Simulation summary

SrBaSbI (R3m)
functional: DFT-HSE06
bulk modulus: 22 GPa